DFT results

Compound; Space group; Functional; Result
V₄SiSb₂; I4/mcm; r2SCAN meta-GGA; magnetization M 0.0 μB/atom
Zr₈Al; I4/mmm; r2SCAN meta-GGA; formation energy per atom -0.1 eV per atom
Y₂S; P3̄m1; r2SCAN+rVV10; "imaginary part of the interband dielectric function at 3 eV 5.2; imaginary part of the interband dielectric function at 5 eV 5.7"
C₁₂H₁₆N₂O₁₂; P1̄; r2SCAN+rVV10; conduction-band effective mass 5.90 mₑ
BaPt₂In₂; I4/mmm; r2SCAN meta-GGA; "unscreened Drude plasma energy 5.34 eV; lowest bare plasma energy over all polarisations 4.57 eV; lowest plasmon frequency 11.11 eV; −ε′/ε″ (633 nm) 0.68; fraction of incident sunlight absorbed by an opaque specimen 37 %; T_lum (film thickness 10 nm) 42 %"
RuIr₅; Cmmm; r2SCAN meta-GGA; "Vzz at the Ru nucleus -0.73 ×10²¹ V/m²; Ru quadrupolar asymmetry parameter ηQ 0.44; magnitude of e²qQ/h at the Ru site 8.10 MHz; position of the highest-frequency peak in the ruthenium NQR spectrum 2.35 MHz"
Cs2K2IrO6; C2/m; r2SCAN meta-GGA; "Vzz at the Cs nucleus -10.2 ×10²¹ V/m²; Cs quadrupolar asymmetry parameter ηQ 0.43; magnitude of e²qQ/h at the Cs site 0.844 MHz; position of the highest-frequency peak in the cesium NQR spectrum 0.177 MHz; Vzz at the K nucleus 2.84 ×10²¹ V/m²; K quadrupolar asymmetry parameter ηQ 0.21"
Sr2Ag5In5; Pmmm; r2SCAN meta-GGA; cell volume per atom 24 Å3/atom
WTeSe; C2/m; HSE06 hybrid DFT; calculated Eg (with SOC) 0.00 eV
Sr₆Sb₃P; P2₁/c; r2SCAN+rVV10; "5s orbital population per Sb atom (occupied states) 1.8; occupied Sb 5s band center relative to the valence band maximum -7.78 eV; 5p orbital population per Sb atom (occupied states) 4.9; occupied Sb 5p band center relative to the valence band maximum -0.87 eV; 3p orbital population per P atom (occupied states) 5.0; occupied P 3p band center relative to the valence band maximum -1.18 eV"
Y₂Ru₂Si; C2/c; r2SCAN meta-GGA; "elastic shear modulus 28.2 GPa; Young's modulus (Y) 78.5 GPa; Poisson's ratio 0.39; density ρ 6.91 g cm⁻³; modulus of hydrostatic compression 119 GPa; elastic anisotropy (universal index) 2.9"
Ba₂AuGaP; P2₁/m; r2SCAN+rVV10; formation energy per atom -0.9 eV per atom